Computed values

At the r²SCAN level, the (001) surface of RuGeSi (P4/nmm) (21.5 Å film) shows a DOS within ~0.2 eV of E_F of 0.325 states/eV per atom.